| crystal | space group | system | theory | remark | result |
|---|---|---|---|---|---|
| fluorite-type PtAl2 | - | Li on the Pt site (Li_Pt), 1 out of 16 | HSE06 | - | density of states within about 0.4 eV of the Fermi level 0.313 states/eV per atom |
| Zr5N2 | P-1 | - | r2SCAN | - | density of states within about 0.4 eV of the Fermi level 0.635 states/eV per atom |
| AlB2SbAs2 | Cm | - | r2SCAN | doubtful: it relaxed to a cell whose proportions differ from the given one's by over 8% | density of states within about 0.4 eV of the Fermi level 0.089 states/eV per atom; shear modulus (Hill average) 64.43 GPa; Young's modulus (Hill average) 157.3 GPa; Poisson's ratio (Hill average) 0.221; longitudinal speed of sound in a polycrystal 6.044 km/s; transverse speed of sound in a polycrystal 3.619 km/s |
| PdGaO2 | P6_3/mmc | neutral H interstitial (H_i), calculated in a cell of 32 atoms | LAK | - | density of states within about 0.4 eV of the Fermi level 0.146 states/eV per atom |
| Co2CuAl3 | P4/mmm | Ni on the Cu site (Ni_Cu), 1 out of 4 | HSE06 | - | density of states within about 0.4 eV of the Fermi level 0.227 states/eV per atom |
| Sr2FeNiO6 | Fm-3m | Cu on the Fe site (Cu_Fe), 1 out of 4 | PBEsol | - | density of states within about 0.4 eV of the Fermi level 0.647 states/eV per atom; largest spin moment on one atom 2.453 μB |
| Ba2Pd3In | R-3m | neutral Pd-on-In antisite, 24-atom cell | WC | - | density of states within about 0.4 eV of the Fermi level 0.438 states/eV per atom |
| Sn3Ge5 | P-43m | - | PBEsol | - | density of states within about 0.4 eV of the Fermi level 0.081 states/eV per atom |